When trigonal In2Al4N3P3 [No. 156] is calculated with HISS, the volume is 17 Å³/atom.

When orthorhombic SrMgHfPt2 [No. 22] is calculated with mBEEF, the volume is 22 Å³/atom.

We ran PET-OMAD-S (machine-learned potential) on tetragonal Cu3SnTe4 [No. 121] and found that its volume is 27 Å³/atom.

We ran DFT-r2SCAN on rhombohedral ordered Sn0.5Ge2.5Pb2 [No. 160] and found that its volume is 31 Å³/atom.